Computed values

Formula & Symmetry & System & Functional & Remark & Result \\
\hline
Ti8C5 & #166 & Ir_Ti center (3-fold site), on 1 of 16 sublattice sites & MS1 & - & density of electronic states g(E) within roughly 0.4 eV on either side of the Fermi level 0.489 states/eV per atom \\
MgBa2B2S6 & #12 & - & HSE06 & - & unit-cell edge length a 11.43 Å; cell length b 6.418 Å; unit-cell edge length c 7.711 Å \\
Al5N2AsSb2 & Imm2 & - & SevenNet-0 (machine-learned potential) & - & elastic-constant Debye temperature TD 267.6 K \\
Ta3Nb3W & Cm & - & r2SCAN & - & mass density 13.48 g/cm³; mean nearest-neighbour distance 2.814 Å; unit-cell edge length a 10.37 Å; cell length b 3.273 Å; unit-cell edge length c 7.377 Å; interaxial angle β in the conventional cell 98.39 ° \\
C11b Cr2Al & I4/mmm & V substituting for Cr, 1 in 18 & PET-OMat-S (machine-learned potential) & - & ΔE_sub -0.08 eV \\
Pt4VS3Se7 & #8 & two-dimensional (2D) nanosheet, 2L & mBEEF & doubtful & ionization potential (IP) 5.44 eV \\
AlCuMg2 & #99 & (110) surface, 4.2-Å-thick slab & HSE06 & doubtful: it includes the strain energy of another functional's geometry & specific surface energy 0.88 J/m^2 \\
MgNb2Ir2 & P4/mbm & - & HSEsol & - & calculated bandgap 0.00 eV \\
InBiS & C2/m & sheet, 5 layers & HSE06+D3 & - & ionization potential (IP) 5.10 eV \\
AuLa2P2O & #12 & (110) surface, 8.0-Å-thick slab & HSE06 & - & calculated smallest direct gap 1.001 eV \\
B2 AlPd & - & Sn_Pd center, x_Sn = 12.5% & OFR2 & - & density of electronic states g(E) within roughly 0.4 eV on either side of the Fermi level 0.241 states/eV per atom \\
CsLiFeS2 & Cmme & P substituting for S, 1 in 12 & r2SCAN & - & unit-cell edge length a 5.624 Å; cell length b 14.18 Å; unit-cell edge length c 5.863 Å; average bond length at the dopant site (4 nearest neighbors) 2.410 Å; ΔV_atom/V_atom 0.100 % \\
CaSr2I6 & - & two-dimensional (2D) nanosheet & r2SCAN & - & ionization potential (IP) 7.18 eV \\
PH4Br & #129 & two-dimensional (2D) nanosheet, 3L & r²SCAN+D3(BJ) & - & calculated bandgap 3.91 eV \\
Pt2VSe4Te2 & #12 & neutral vanadium-on-tellurium antisite defect, 27-atom simulation cell & r²SCAN+D3(BJ)-ATM & - & density of electronic states g(E) within roughly 0.4 eV on either side of the Fermi level 0.399 states/eV per atom; near-EF spin polarization 47.52 %; M_tot per cell 7.33 μB; largest single-site spin moment (m_max) 2.060 μB \\
AlCo2Si2 & #164 & - & v2-sregTM & - & density of electronic states g(E) within roughly 0.4 eV on either side of the Fermi level 0.336 states/eV per atom \\